First-principles data

## a-In–Ga–Zn–O with cation ratio In:Ga:Zn = 3:1:1, O atom (bonded to 1 In, 1 Ga and 1 Zn; 2.82 Å from the defect) at an O vacancy holding one H (charge +1; as H on metal; the missing O was bonded to 1 In and 3 Zn; nearest metals In at 2.0 Å, Zn at 2.1 Å, Zn at 2.2 Å, Zn at 2.7 Å and Zn at 3.2 Å)
LAK on r2SCAN geometries results
remark: such values missed their lab check; a learned potential made the glass
quadrupole coupling C_Q of ¹⁷O: 3.97 MHz

## amorphous InGaZnO4 of low density (5.53 g/cm³), O atom (bonded to 3 In; 2.78 Å from the defect) at an O vacancy holding one H (charge -1; as H on metal; the missing O was bonded to 3 In and 1 Ga; nearest metals Ga at 1.9 Å, In at 2.6 Å, In at 2.7 Å, In at 3.1 Å and Ga at 3.2 Å)
r2SCAN meta-GGA results
remark: such values missed their lab check; a learned potential made the glass; metals trap two of the electrons, and in HSE06 such forms are almost never as stable as charge +1; includes a lasting rearrangement of the glass
quadrupole coupling C_Q of ¹⁷O: 4.66 MHz
field-gradient asymmetry η: 0.63